Simulation summary

Within r2SCAN+rVV10 with HSE06 band edges, the ScB2 (10-11) [P6/mmm]/RbI (110) [Fm-3m] interface (remark: this method failed a lab check: a barrier's change between two metals on one substrate) is found to have an n-type barrier height of 1.20 eV and a p-type barrier height of 3.40 eV.
the GaN (0001)/CaAu5 interface was studied in DFT (r2SCAN), where its interfacial energy equals 0.80 J/m².
Cmc21 K2S3(010) on Fm-3m SrO(100) was studied in r2SCAN+rVV10 with HSE06 band edges, where its hole barrier from the film into the substrate equals 0.75 eV and its electron barrier from the substrate into the film equals -1.66 eV.
the monazite-type LaPO4 (010)/Sn (100) interface was studied in r2SCAN+rVV10 with HSE06 band edges, where its n-type barrier height equals 3.36 eV.
Within DFT (r2SCAN), the β-Ga2O3 (100)/ZrAg interface is found to have an interfacial energy of -2.29 J/m².
Fm-3m Pb(110) on I23 Bi12GeO20(110) was studied in r2SCAN+rVV10, where its minimum atom–atom distance between film and substrate equals 2.26 Å and its interface dipole Δ equals 0.24 eV.
the SiGe (100)/ErPt2 interface was studied in DFT (r2SCAN), where its interfacial energy equals 0.13 J/m².
Within r2SCAN+rVV10, F-43m InAs(110) on P42/mnm TiO2(110) is found to have a work of separation of 0.24 J/m², a minimum atom–atom distance between film and substrate of 1.80 Å and an interface dipole Δ of -1.05 eV.
Ge(111)/NiGe(101) heterointerface with Sb atoms occupying Ge sites (1.79 x 10^14 cm^-2) was studied in DFT (r2SCAN) (remark: the reference site may not be converged; an idealized interface; this method failed its lab check), where its E(impurity at interface) − E(impurity in bulk Ge) equals -1.25 eV, its ΔE_seg (NiGe bulk → interface) equals -0.56 eV and its partitioning energy (bulk NiGe minus bulk Ge) equals -0.69 eV.
the crystalline HfC/Al2O3 interface, interfacial oxygen 2 nm⁻² was studied in DFT (r2SCAN) (remark: a learned potential made the glass), where its metal work function after separation from the dielectric equals 5.411 eV and its unrelaxed work of separation equals 2.867 J/m².
Within r2SCAN+rVV10, R-3m Sb(01-15) on Cc Cu2SiSe3(010) (remark: this method failed a lab check: work of separation) is found to have a work of separation of 0.30 J/m².
Within r2SCAN+rVV10, P4/nmm SnO(001) on R-3m YOF(0001) is found to have a work of separation of 0.23 J/m², a minimum atom–atom distance between film and substrate of 3.17 Å and an interface dipole Δ of 0.11 eV.